## initially clean W(110) with 1.2 Cl atoms added per nm², recoil ejection of WCl from the surface, kick along the outward normal to the group WCl as a whole with ligands that it shared with its neighbours, which has 10 W-W and 2 Cl-W bonds to the surface and whose W lies 1.91 Å below the highest atom, 0.85 nm² cell at 0 K, one trajectory after a recoil of 11.95 eV
r²SCAN molecular dynamics results
kinetic energy of WCl along the surface normal at t = 175.95 fs: 1.01 eV
kinetic energy of WCl along the surface normal at t = 242.75 fs: 0.39 eV
kinetic energy of WCl along the surface normal at t = 349.92 fs: 0.17 eV